rutile germanium(IV) oxide, H_i–V_Ge center, charge -2, spin 1/2, about Cs symmetry, nucleus: Ge with 6 O at 1.78 to 1.95 Å, 3.37 Å from the atom with the most spin, mean of 2 alike; HSE06 hybrid DFT; nuclear quadrupole coupling constant C_Q of ⁷³Ge: 44.7 MHz; EFG asymmetry (V_xx − V_yy)/V_zz: 0.49; site spin magnetisation (Voronoi-cell integration): -0.001 electrons